At the DFT (r2SCAN) level, SrMgTl (#44) shows a theoretical density of 5.71 g/cc, a cohesive energy (E_coh) of 2.21 eV atom⁻¹ and a total DOS at the Fermi energy of 0.40 per eV per atom.
At the DFT (r2SCAN) level, Ba2NbO3N (#63) shows an ε∞ (r2SCAN) of 5.92.
According to DD-r²SCANH with spin-orbit coupling, NaLi3MoO5 (#2) has a theoretical bandgap of 5.56 eV.
According to DFT (r2SCAN), double perovskite Ba2ScTaO6 (Fm-3m) has a heat of formation of -3.51 eV atom⁻¹.
At the DFT (r2SCAN) level, Mg(BrO3)2 (#148) shows an atomic volume of 15.0 Å^3/atom.
According to DFT (r2SCAN), Y3MnNi8 (#166) has a theoretical density of 7.53 g/cc, a cohesive energy (E_coh) of 4.71 eV atom⁻¹ and a total DOS at the Fermi energy of 0.841 per eV per atom.
According to DFT-PBE, D023-ZrGa3 (#139) has a theoretical density of 7.13 g/cc, a formation energy ΔEcp relative to the most competing phases of -64 meV per atom, a cohesive energy (E_coh) of 4.01 eV atom⁻¹ and a total DOS at the Fermi energy of 0.25 per eV per atom.
At the DFT (r2SCAN) level, K2NaNbO4 (#11) shows an incompressibility of 39 GPa.
According to hybrid DFT (HSE06), CsRbO (#11) has a theoretical bandgap of 2.71 eV.
At the DFT (r2SCAN) level, Na3ScMoO5 (C2/m) shows a heat of formation of -2.40 eV atom⁻¹.
According to r²SCAN+U, CoMnO(AsO4) (C2/c) has a maximum local magnetic moment of 3.41 μ_B, a saturation magnetization of 0.00 T and a min(E_non-FM) − EFM of -2 meV per magnetic atom.
According to r²SCAN+U, AgMnF5 (#2) has a magnetic moment per atom of 0.43 μB per atom.
According to r²SCAN+U+rVV10, KMnO2 (#36) has a theoretical density of 4.06 g/cc and a formation energy ΔEcp relative to the most competing phases of 35 meV per atom.
According to DFT (r2SCAN), URuPN (#129) has a magnetic moment per atom of 0.44 μB per atom.
According to DFT (r2SCAN), Ta2W2GeC3 (#194) (spin-paired calculation) has a heat of formation of -0.27 eV atom⁻¹.
According to hybrid DFT (HSE06), Na2TiN2 (P42/mcm) has a magnetic moment per atom of 0.00 μB per atom.